First-principles data

Crystal  System  Theory  Remark  Infrared intensity (per cell, field normal to the surface) [km/mol]
otherwise hydrogen-covered silicon (110) face  band of the bend of SiH bonded to three Si (2 modes per cell) at the reacting site before the step SbH3(g) → SbH2* + H* (at two bonded surface atoms (bare Si and bare Si)), cell area 1.3 nm²  PBEsol  not checked against measurements  0.7
α-cristobalite SiO2(101) with 4.9 single silanols per nm²  band of the C-H stretch of CH bonded to two C and Hf (5 modes per cell) at the reacting site before the step O-Hf(C5H5)(NMe2)2* → O-HfH(C5H5)(NMe2)* + MeN=CH2 (earlier: HfCp(NMe2)3 binds at O-H and loses NMe2 as HNMe2), 1.6 nm² cell  r2SCAN+rVV10  not checked against measurements  5.0